First-principles data

When trigonal Ba2H3Cl in P-3m1, no. 164 is calculated with r2SCAN meta-GGA, the enthalpy of formation is -1.2 eV atom⁻¹. In the lab, Cu2ZnGeS4 (I-4) shows a band gap of 1.85 eV (kesterite, direct). When kesterite-type Cu2ZnGeS4 is calculated with HSE06 hybrid DFT, the calculated bandgap is 1.9 eV. We ran r2SCAN+rVV10 on NaGe3P3 in Pmc21 and found that its enthalpy of formation is -0.2 eV atom⁻¹. When CsBa4Nb3O12 in R-3m is calculated with r2SCAN meta-GGA, the volume is 18 Å³/atom. We ran r2SCAN, of the electrons alone, at long wavelengths on orthorhombic V2MoO8 in Pmmn, no. 59 and found that its RI is 2.348 and its optical birefringence is 0.612. When Mn3SnN antiperovskite is calculated with r2SCAN meta-GGA, the enthalpy of formation is -0.3 eV atom⁻¹. We ran r2SCAN meta-GGA on scheelite-type AgTcO4 and found that its ε_inf is 5.12, its min. optical phonon freq. is 70 cm⁻¹, its frequency of the highest optical mode at the Γ point (LO–TO splitting included) is 918 cm⁻¹ and its wavenumber span over which the real part of the dielectric function ε1 is negative, within 770 to 1250 cm⁻¹ is 42 cm⁻¹. When monoclinic OsAsP in P2/m, no. 10 is calculated with HSE06 hybrid DFT, the calculated minimum direct band gap is 1.59 eV. When LaS (Fm-3m) is measured, the linear thermal expansion coefficient is 11.6 10⁻⁶/K (300 K). We ran r2SCAN+rVV10 on rock-salt LaS in Fm-3m, no. 225 and found that its mean linear thermal expansion coefficient at 300 K within the full quasi-harmonic approximation (r2SCAN) is 9.7 ppm/°C and its degree of cancellation of the positive CTE contribution by negative thermal expansion (NTE) modes at T = 300 K, calculated with r2SCAN is 1 %. We ran r2SCAN+rVV10 on tetragonal LiBCl4 in I-4, no. 82 and found that its volume is 22 Å³/atom. When tetragonal BaIn4Sn4 in I4/mmm, no. 139 is calculated with r2SCAN+rVV10, the enthalpy of formation is -0.2 eV atom⁻¹. When rhombohedral BaHSBr in R3m, no. 160 is calculated with r2SCAN, of the electrons alone, at long wavelengths, the optical birefringence is 0.044 and the RI is 1.756.